When O diffusion along the Σ5 (001) twist grain boundary in fcc Rh is calculated with RPBE (remark: the same calculation in r2SCAN missed its lab check), the ΔE_seg (reference: most stable solute site in bulk Rh, negative = segregation favored) is -1.27 eV.